Simulation summary

VW(001) slab (P4/nmm, tetragonal), film 12.2 angstroms in thickness by PBEsol+DMFT → largest lasting moment of a d shell in the paramagnet 0.209 μB, largest instantaneous moment of a d shell 1.846 μB, mass enhancement of the quasiparticles 1.107
Na2MnSnSe4 (I-4), neutral Sn vacancy, 32-atom cell by PBEsol+DMFT → largest lasting moment of a d shell in the paramagnet 4.238 μB, largest instantaneous moment of a d shell 4.331 μB
beta-Si₃N₄ (P6₃/m, hexagonal), Si-site Rh, site fraction 1/18 by PBEsol+DMFT → largest lasting moment of a d shell in the paramagnet 0.598 μB, largest instantaneous moment of a d shell 1.358 μB
HfTa2Mn3 (P4/mmm) by PBEsol+DMFT → largest lasting moment of a d shell in the paramagnet 0.223 μB, largest instantaneous moment of a d shell 1.808 μB, mass enhancement of the quasiparticles 1.326
InNiO₃ (Pnma, orthorhombic) by PBEsol+DMFT → largest lasting moment of a d shell in the paramagnet 0.696 μB, largest instantaneous moment of a d shell 1.393 μB, mass enhancement of the quasiparticles 2.819
TaNbC (P3m1, trigonal), Nb-site vanadium, 25% V doping by PBEsol+DMFT → largest lasting moment of a d shell in the paramagnet 0.117 μB, largest instantaneous moment of a d shell 1.792 μB
RuNi8 (I4/mmm), (110) surface, 10.5 Å film by PBEsol+DMFT → largest lasting moment of a d shell in the paramagnet 0.445 μB, largest instantaneous moment of a d shell 1.576 μB, mass enhancement of the quasiparticles 2.110
TaMo₂B₂ (P4/mbm, tetragonal) by PBEsol+DMFT → largest lasting moment of a d shell in the paramagnet 0.011 μB, largest instantaneous moment of a d shell 1.709 μB, mass enhancement of the quasiparticles 1.056
MoRu₂, film, in (0001) orientation,, t ≈ 13 Å, outermost Ru atoms replaced with Fe by PBEsol+DMFT → largest lasting moment of a d shell in the paramagnet 2.267 μB, largest instantaneous moment of a d shell 2.624 μB
Ti₃VO₈ (C222, orthorhombic) by PBEsol+DMFT → largest lasting moment of a d shell in the paramagnet 0.946 μB, largest instantaneous moment of a d shell 1.531 μB
CrPd₄ (I4/m, tetragonal) by PBEsol+DMFT (remark: not the ground state) → largest lasting moment of a d shell in the paramagnet 4.193 μB, largest instantaneous moment of a d shell 4.306 μB
FeCoNi(110) slab (P4/mmm, tetragonal), film 3.5 angstroms in thickness by PBEsol+DMFT → largest lasting moment of a d shell in the paramagnet 2.697 μB, largest instantaneous moment of a d shell 2.857 μB